Q: What does PBE give for SrLaPd4As4(010) (space group C2/m) (film thickness 4.3 Å) (remark: doubtful: it includes the strain energy of another functional's geometry)?
A: The specific surface energy is 0.8 J/m².

Task: estimate the r2SCAN result for La substituting for Sr in Sr2HfRuO6 (space group C2/m) (1 in 8) (remark: doubtful: it includes the strain energy of another functional's geometry).
Answer: substitution energy E_sub -1.5 eV

Task: estimate the PBE result for LuNbO4 (space group P2/c).
Answer: mass per unit volume 7.722 g/cm3, mean nearest-neighbour distance 1.967 Å, lattice parameter a 5.062 Å, unit cell dimension b 5.391 Å, unit-cell edge length c 5.254 Å and β (conventional cell) 95.44 degrees

Task: estimate the r2SCAN+rVV10 result for a (001) slab of clinocervantite (SbO2) (film thickness 11.8 Å).
Answer: specific surface energy 1.6 J/m²

Task: estimate the HSE06@PBE result for NaSi2N3(110) (space group Cmc21) (film thickness 14.3 Å).
Answer: calculated direct band gap 4.504 eV

Task: estimate the PBE+D3(BJ) result for neutral Zr_Hf (site 1 of 2) in Hf2ZrS3Se3 (space group P3m1) (36-atom cell, chemical potentials of the pure elements).
Answer: formation energy E_f 0.0 eV

Task: estimate the PBE0@PBE result for an isolated sheet of W3MoS7Te (space group Cm) (2-layer stack).
Answer: calculated E_g 2.2 eV

Task: estimate the PBE result for the (100) surface of SnGeO4 (space group P-421m) (7.0 Å film).
Answer: IP 8.0 eV

Q: What does GW (G₀W₀@PBEsol) give for TiSn2SiO8 (space group C2/m)?
A: The calculated E_g is 3.5 eV.

Task: estimate the HSE06@PBE result for the (110) surface of double perovskite LiBa2ReO6 (space group Fm-3m) (11.4 Å film).
Answer: calculated direct band gap 3.352 eV

Task: estimate the PBE result for ZB InP(110) (film thickness 12.6 Å).
Answer: mean nearest-neighbour distance 2.558 Å, film thickness (nucleus to nucleus) 11.00 Å and minimum atomic pair distance r_min 2.540 Å

Q: What does MACE-MPA-0 (machine-learned potential) give for WMo(001) (space group Imma) (film thickness 13.3 Å)?
A: The specific surface energy is 3.1 J/m².

Task: estimate the PBEsol result for a neutral Mo vacancy (site 2 of 2) in MoN (space group P63/mmc) (32-atom cell, N-rich).
Answer: formation energy E_f -0.8 eV

Q: What does vdW-DF-C09 give for K4AgAuSbAs (space group Cm)?
A: The cell volume per atom is 30 Å3/atom.

Task: estimate the PBE+D3(BJ) result for MgZn2O3(11-20) (space group P3m1) (film thickness 8.1 Å).
Answer: IP 5.7 eV

Task: estimate the PBEsol result for an isolated sheet of BiSb3Te6.
Answer: IP 4.3 eV

Q: What does PBE+D4 give for a (100)-oriented slab of KAlF4 (slab thickness of about 7 Å, surface indexed in the ordered cell)?
A: The calculated direct band gap is 6.371 eV.

Q: What does HSE06 give for GeSi5N8 (space group I-4)?
A: The calculated widest band gap in the vicinity of the Fermi level is 5.032 eV and the calculated gap between the highest occupied and lowest unoccupied levels is 5.032 eV.

Task: estimate the PBEsol result for a neutral O vacancy (site 3 of 4) in BaSrRu2O6 (space group Amm2) (30-atom cell).
Answer: DOS within ~0.4 eV of E_F 0.598 states/eV per atom

Task: estimate the r2SCAN result for TiTaNbC3(11-20) (space group P3m1) (film thickness 4.6 Å).
Answer: specific surface energy 3.7 J/m²

Q: What does PBE give for Y2ScInN4 (space group Pmmm)?
A: The calculated widest band gap in the vicinity of the Fermi level is 0.647 eV and the calculated gap between the highest occupied and lowest unoccupied levels is 0.647 eV.

Q: What does PBE give for P_S in Al4Te2SeS (space group Pm) (substitution level 1/4)?
A: The lattice parameter a is 6.243 Å, the unit cell dimension b is 3.986 Å, the unit-cell edge length c is 9.422 Å, the average distance from the impurity site to the 3 nearest atoms is 2.345 Å and the volume change per atom is 0.590 %.

Task: estimate the PBE result for a (110) slab of hafnon (HfSiO4) (film thickness 4.7 Å).
Answer: E_vac − E_CBM 3.9 eV

Task: estimate the rev-vdW-DF2 result for an isolated sheet of HfSTe (space group P3m1) (4-layer stack) (remark: doubtful).
Answer: E_vac − E_F 4.7 eV

Q: What does RPBE give for the (110) surface of zinc-blende AlAs (space group F-43m) (14.1 Å film)?
A: The E_vac − E_CBM is 4.4 eV.
Measurements on AlAs (zincblende, F-43m) find an electron affinity of 3.5 eV (298 K).

Task: estimate the vdW-DF-cx result for ZrTiMoN3 (space group Pm) (remark: doubtful: it includes the strain energy of another functional's geometry).
Answer: enthalpy of formation -1.5 eV per atom

Task: estimate the r2SCAN result for diamond cubic Si(001) (21.8-Å-thick slab passivated with hydrogen).
Answer: IP 4.9 eV

Task: estimate the r2SCAN+rVV10 result for a neutral Se interstitial in Hf3Se5Te (space group P3m1) (36-atom cell).
Answer: DOS within ~0.4 eV of E_F 0.214 states/eV per atom

Q: What does PBE+D3(BJ) give for I_Se (next to 3 Bi) in MnBi2Se2Te2 (space group P1) (substitution level 1/8) (remark: doubtful)?
A: The total spin magnetic moment of the cell is 0.076 Bohr magnetons and the largest local spin magnetic moment μ_spin is 4.151 Bohr magnetons.

Q: What does LDA give for Pb substituting for Al in MnAl2O4 (space group I41/amd) (1 in 8)?
A: The calculated widest band gap in the vicinity of the Fermi level is 1.320 eV and the calculated gap between the highest occupied and lowest unoccupied levels is 0.000 eV.

Task: estimate the PBE+D3(BJ) result for a neutral F interstitial in S (space group P3121) (24-atom cell, from the pure elements) (remark: doubtful: it includes the strain energy of another functional's geometry).
Answer: formation energy E_f -0.9 eV

Task: estimate the MACE-MPA-0 (machine-learned potential) result for neutral Al_i in Al2AsP (space group P3m1) (48-atom cell, chemical potentials of the pure elements).
Answer: formation energy E_f 2.3 eV